Calculated properties

hydroxylated (101) surface of α-cristobalite SiO$_{2}$ with 4.9 single silanol groups nm⁻², etch step (*O)3Si(OH) + HF(g) + HF(g) → (*O)3SiF + HF(g) + H2O(g) (HF replacing OH, with a second HF as the proton's relay), 1.63 nm² supercell; RPBE//r2SCAN+rVV10 (remark: not checked against measurements); co-adsorption energy of both molecules before reaction (negative if bound) -0.68 eV; energy of the separated products relative to the separated reactants -0.43 eV; energy of the adsorbed product state with respect to the separated reactants -1.15 eV; total desorption energy of both volatile products 0.72 eV